Computed values

hexagonal BeNbSi (P63/mmc)
functional: r2SCAN
formation energy from the elements: -0.4 eV/atom

tetragonal Cu2HfSi2 (I4/mmm)
functional: r2SCAN
E_hull (compound itself excluded from the hull): 16 meV atom⁻¹
Fermi-level density of states: 0.21 per eV per atom

tetragonal Hg2Sn2Sr (I4/mmm), wavelength: 800, thickness: 10
functional: PBEsol, for the best-conducting or the mean polarisation
lowest plasmon energy (best-conducting or mean polarization): 10.36 eV

TaNb5As4Se10 (I4mm)
functional: HSE06
calculated E_g (direct): 1.45 eV
calculated fundamental gap including spin–orbit effects: 1.26 eV
crystal density: 7.68 g cm⁻³
E_hull (compound itself excluded from the hull): 56 meV atom⁻¹

monoclinic Ag4S6SeTe (Cm)
functional: PBEsol
net spin moment: 0.0 μ_B/atom

trigonal SbSnTe (P-3m1)
functional: r2SCAN
formation energy from the elements: -0.2 eV/atom

cubic Co3NPt (Pm-3m)
functional: phonons alone in PBEsol, with the spins held in order, at 300 K
phonon contribution to the electrical resistivity at room temperature: 20.08 μΩ·cm
phonon-limited electron mean free path at room temperature: 8.9 nm

orthorhombic dicesium selenide (Cs2Se) (Pnma)
functional: GW (G₀W₀@r2SCAN)
calculated band-gap energy: 3.8 eV

hexagonal CdSb2Se (P63/mmc)
functional: r2SCAN+rVV10
formation energy from the elements: -0.2 eV/atom

NaBeP (P4/nmm), start: r²SCAN
functional: GW (G₀W₀@r2SCAN)
calculated band-gap energy: 2.7 eV

2H-plumbous iodide (P-3m1), start: r²SCAN
functional: GW (G₀W₀@r2SCAN)
calculated band-gap energy: 3.5 eV
experiment: band gap = 2.55 eV

K2IrTlH6 (Fm-3m)
functional: G0W0 with spin-orbit coupling
calculated band-gap energy: 2.7 eV

tetragonal La2O2Te2Zn (P-4m2)
functional: r2SCAN
calculated band-gap energy: 2.0 eV

trigonal BeSi3Sr2 (P3m1)
functional: r2SCAN
net spin moment: 0.0 μ_B/atom

bromide of Millon's base (Hg2NBr)
functional: r2SCAN+rVV10
formation energy from the elements: 0.1 eV/atom
experiment: Hg2NBr (phase not stated): formation enthalpy = 15 kcal/mol, or 0.163 eV/atom

orthorhombic B3Na3O9Sm2 (Ima2)
functional: r2SCAN
max. k_t²: 5.2 %
maximum longitudinal piezoelectric strain coefficient: 14.7 pC/N
maximum longitudinal piezoelectric stress coefficient: 1.14 C/m²
maximum e31,f: 1.29 C/m²
g_33,max: 84.6 mV m/N
highest thin-film figure of merit for energy harvesting (e31,f²/ε): 9.9 GPa

SrPrCrO4 (I4mm)
functional: PBEsol, harmonic
highest phonon frequency calculated with PBEsol: 777 1/cm
GGA-PBEsol frequency of the leading phonon instability (negative, 0 if absent): 0 1/cm
lowest Γ-point optical phonon frequency (PBEsol, negative if imaginary): 109 1/cm

tetragonal actinium oxide iodide (AcOI) (P4/nmm)
functional: r2SCAN+rVV10
static dielectric constant κ: 11

orthorhombic BBeRh (Pmn21)
functional: r2SCAN
V/N: 10 Å^3/atom

TbPd2PtSi (P4mm)
functional: r2SCAN
remark: 4f levels left out
calculated band-gap energy: 0.0 eV

orthorhombic Mg6N2PSb (Imm2)
functional: r2SCAN
V/N: 15 Å^3/atom

monoclinic IrPd2Te4 (P2/m)
functional: r2SCAN+rVV10
formation energy from the elements: -0.3 eV/atom

KBa4B3N6 (Im-3m), gap: G0W0
functional: the Bethe-Salpeter equation (on r2SCAN's bands, from G0W0's gap)
calculated energy of the lowest optically active exciton (with E_g from G0W0): 3.88 eV

monoclinic Bi5RbTe8 (C2/m)
functional: r2SCAN+rVV10
V/N: 38 Å^3/atom